* MgZnSe2 (P3m1): GGA-PBE calculated E_gap 1.67 eV